Simulation summary

[GGA-PBEsol] LuAuGe (space group P63mc): polarization-averaged intraband plasma energy = 1.709 eV, bare in-plane plasma frequency ω_p,ab = 1.884 eV, unscreened plasma frequency along c = 1.290 eV, bulk resistivity × MFP, directional mean = 79.91 10⁻¹⁶ Ω m², product of resistivity and electron mean free path in the ab plane = 67.94 10⁻¹⁶ Ω m², ρ_0 × λ (∥ c) = 123.4 10⁻¹⁶ Ω m²
[GGA-PBEsol] AlBAs2 (space group P-4m2), +0.5% axial strain in the [100] direction: unit-cell parameter c = 5.414 Å, density ρ = 4.306 g/cm3, mean nearest-neighbour distance = 2.217 Å, shortest Al–neighbor distance in the first coordination shell = 2.404 Å, longest Al bond length in the first coordination shell = 2.407 Å, average transverse strain = -0.090 %